DFT-PBE predicts that B1 O4 Sb1 [I4$_{1}$/amd] has a formation energy of -1.6 eV per atom.
optB86b-vdW gives Si6HBr [R3m] a formation energy of -0.1 eV per atom.
r2SCAN+rVV10 predicts that Ta3 Tc1 Ti1 [I4mm] has a formation energy of -0.2 eV per atom.
r2SCAN+rVV10 gives H1 Na2 O5 P1 Zn1 [P2$_{1}$/c] a formation energy of -2.1 eV per atom.
DFT-HSE06 gives zirconium orthogermanate [I4$_{1}$/a] a formation energy of -2.7 eV per atom.
DFT-HSE06 gives T2-MgAl$_{2}$C$_{2}$ a formation energy of -0.1 eV per atom.
DFT-r2SCAN predicts that Ag1 Ca1 Lu1 Te3 [Imm2] has a formation energy of -1.2 eV per atom.
DFT-r2SCAN gives ScP2 [P21/c] a formation energy of -1.0 eV per atom.
DFT-PBE predicts that Al2 Ir1 La1 Si1 [I4mm] has a formation energy of -0.8 eV per atom.
DFT-PBE gives Al1 B2 O6 Y1 [R$\bar{3}$] a formation energy of -2.9 eV per atom.
DFT-r2SCAN gives cubic Laves phase HfW$_{2}$ a formation energy of -0.2 eV per atom.
DFT-r2SCAN predicts that Gd3Ga2 [P4/mbm] has a formation energy of -0.6 eV per atom.
DFT-r2SCAN predicts that Ni2 S3 Se1 Sn1 [Amm2] has a formation energy of -0.4 eV per atom.
DFT-PBE predicts that Zr5B4Cl [P3m1] has a formation energy of -0.9 eV per atom.
DFT-r2SCAN gives As1 Ca2 La3 Sb3 [P6$_{3}$/mcm] a formation energy of -1.4 eV per atom.
DFT-r2SCAN predicts that Sc2OsB2 [P4/mbm] has a formation energy of -0.6 eV per atom.
DFT-r2SCAN gives As1 Mg3 Ni2 [Fd$\bar{3}$m] a formation energy of -0.3 eV per atom.
r2SCAN+U+rVV10 gives Cr2TaO6 [P21] a formation energy of -2.6 eV per atom.
r2SCAN+rVV10 predicts that Mn4CrS5 [C2221] has a formation energy of -1.0 eV per atom.
r2SCAN+U gives Mg1 Mo1 O3 [Cc] a formation energy of -2.4 eV per atom.
DFT-r2SCAN gives O8 Rb3 Ru2 [R$\bar{3}$m] a formation energy of -1.4 eV per atom.
DFT-PBE gives Co1 In5 Tm1 [P4/mmm] a formation energy of -0.2 eV per atom.
DFT-PBE predicts that Cs1 Pb1 [Pm$\bar{3}$m] has a formation energy of 0.1 eV per atom.
DFT-r2SCAN predicts that Ge1 Pd1 Th1 [P6$_{3}$mc] has a formation energy of -1.0 eV per atom.
DFT-PBE predicts that Y2Cu3Be4 [R-3m] has a formation energy of -0.1 eV per atom.
Experiment gives NaClO4 (Cmcm) a formation enthalpy of -0.662 eV/atom (298 K). PBE0 predicts that sodium perchlorate [P$\bar{4}$3m] has a formation energy of -0.5 eV per atom.
DFT-r2SCAN predicts that Eu1 O6 S2 Sr1 [Pm] has a formation energy of -2.3 eV per atom.
vdW-DF-cx predicts that Po1 Se2 [P$\bar{3}$m1] has a formation energy of -0.1 eV per atom.
DFT-r2SCAN gives Cs1 F6 K1 Zr1 [F$\bar{4}$3m] a formation energy of -3.7 eV per atom.
r2SCAN+rVV10 gives Au1 Bi1 Na2 [Cmme] a formation energy of -0.4 eV per atom.
DFT-HSE06 predicts that Cl3 F1 Pb2 [P4$_{2}$/mcm] has a formation energy of -1.4 eV per atom.
DFT-PBE predicts that B2 Os1 Pt1 Sr1 [Fdd2] has a formation energy of -0.5 eV per atom.